Ti4AuSnC2 in P-6m2 by GGA-PBEsol → softest optical mode frequency at q = 0 (negative if unstable) 56.86 1/cm, ρab (phonon-limited, 300 K) 35.14 μΩ·cm, phonon contribution to the c-axis resistivity at 300 K 92.19 μΩ·cm, electron mean free path λ (300 K) 4.658 nm
CsH2I in Pmmn by PET-OMAD-S (machine-learned potential) → softest optical mode frequency at q = 0 (negative if unstable) -152.6 1/cm
Al₂Cu₂Se₃Te in No. 5 by GGA-PBEsol → softest optical mode frequency at q = 0 (negative if unstable) 59.54 1/cm
L12 MnPt3 in Pm-3m by HSE → softest optical mode frequency at q = 0 (negative if unstable) 120.7 1/cm